Simulation summary

Compound  Theory  Remark  log₁₀ of the forward rate constant kf (s⁻¹) at 200 °C  log₁₀ of the forward rate constant kf (s⁻¹) at 300 °C  log₁₀ of the forward rate constant kf (s⁻¹) at 400 °C  log10 of the reverse reaction rate per site in s⁻¹ at unit coverages and 300 °C
the reaction MoO2F* → MoOF* + O* on Mo(110)  harmonic transition-state theory on rev-vdW-DF2  this method missed its lab check on barriers  10.0  10.4  10.8  7.0
decomposition of surface-bound CH3CH2CH2 to surface-bound CH3CHCH2 and hydrogen adatom on Ru(10-11)  harmonic transition-state theory on optB88-vdW//rev-vdW-DF2  the same calculation in rev-vdW-DF2 missed its lab check on barriers  11.4  11.7  11.9  6.9